First-principles data

crystal  space group  case  method  average volume per atom [Å^3/atom]
Cu3GeN  Pm-3m  -  r²SCAN  12.4
tetragonal TaVWRu  P4mm, tetragonal  uniaxial strain ε = -1.5% along [110]  PET-MAD-S 1.6 (machine-learned potential)  15.1
trigonal ordered Ga0.75Al0.25N  P3m1, trigonal  -2.4% biaxial strain parallel to (0001)  PET-MAD-S 1.6 (machine-learned potential)  10.7
L12 PtNi3  Pm-3m  +1% biaxial strain in the (001) plane  GGA-PBEsol  11.8